First-principles data

crystal & space group & functional & remark & E$_{f}$ [eV/atom] \\
\hline
AuYLaGe & Amm2 & mBEEF & - & -1.0 \\
ZnLaAsO & R$\bar{3}$m & hybrid DFT (HSE06) & - & -2.0 \\
Y4Zr4PbSb3 & I4mm & PET-MAD-S 1.6 (machine-learned potential) & - & -0.9 \\
BiYRa$_{2}$O$_{6}$ & C2/m & DFT (r2SCAN) & doubtful & -2.6 \\
BaSrAl4S4Se4 & C222 & DFT (LDA) & - & -1.4 \\
Ba2ZnSbO6 & Fm-3m & SevenNet-0 (machine-learned potential) & - & -2.0 \\
In$_{3}$Cu$_{3}$NbTa & P4mm & MS-PBEl & - & 0.2 \\
SnSi$_{6}$C$_{7}$ & I$\bar{4}$m2 & DFT (PBEsol) & - & -0.1 \\
TlCs$_{3}$F$_{4}$ & R3m & r2SCAN+D3(BJ)-ATM & - & -2.6 \\
Sb$_{2}$OSTe & C2/m & HSE06+D3(BJ) & - & -0.6 \\
ZrNb2N3 & R32 & DFT (r2SCAN) & - & -1.5 \\
ordered CdS$_{0.25}$Se$_{0.25}$Te$_{0.5}$ & P3m1 & DFT (PBEsol) & - & -0.5 \\
VAg$_{2}$CuTe$_{4}$ & P$\bar{4}$2m & DFT (PBEsol) & - & -0.1 \\
NbLiF$_{6}$ & Fm$\bar{3}$m & LAK & - & -3.5 \\
PbSnCl$_{4}$ & P$\bar{1}$ & TM & doubtful: it includes the strain energy of another functional's geometry & -1.2 \\
Au3Pd2In & P-6m2 & optB88-vdW & - & -0.1 \\